First-principles data

With DFT-PBEsol, we obtain for Mg₄CeNdSi₄ (space group I4/mmm) an average volume per atom of 20.3 Å3/atom.
With r2SCAN-L, we obtain for Bi substituting for Sn (site 2 of 4) in TaSn4S6Se4 (space group P3m1) (1 in 12) (remark: doubtful: it includes the strain energy of another functional's geometry) an energy of substitution of 1.20 eV.
Calculations on a 2D sheet of InGaSe₃ (space group Cmc2₁) (layer count 2) with HSE06+D3(BJ) yield a calculated direct band gap of 2.067 eV and a reciprocal of the direction-averaged inverse hole effective mass of 0.583 m_0.
Calculations on neutral Ti_In in Heusler TiCu₂In (space group Fm3̄m) (32-atom simulation cell) with DFT-PBEsol yield a D(E) averaged from about 0.4 eV below to about 0.4 eV above EF of 0.601 states/eV per atom.
Calculations on a film, in (112̄0) orientation, of Sc₂InS (around 9 Å in thickness, indices relative to the ordered structure's axes, outermost S exchanged for Te) with DFT-PBEsol yield a mean distance to the closest neighbouring atom of 2.621 Å, a height difference Δz between the highest and lowest atoms of 8.462 Å and a nearest-neighbour distance from a substitution site to the rest of the slab of 2.803 Å.
With vdW-DF-cx, we obtain for a film, in (100) orientation, of LaZnAs₂ (around 8 Å in thickness, indices relative to the ordered structure's axes, outermost Zn exchanged for Mg) a D(E) averaged from about 0.2 eV below to about 0.2 eV above EF of 0.503 states/eV per atom.
Calculations on a neutral W vacancy in Ta3W2Fe (space group P4/mmm) (24-atom cell) with DFT-r2SCAN yield a D(E) averaged from about 0.4 eV below to about 0.4 eV above EF of 0.753 states/eV per atom, a spin polarisation near the Fermi level of 10.24 %, a total magnetic moment per cell of 3.424 μB and a maximum local spin moment of 1.853 μB.
Calculations on a neutral Ti vacancy in zinc-blende TiC (space group F-43m) (54-atom cell, Ti-rich) with DFT-r2SCAN yield a defect formation energy of 8.53 eV.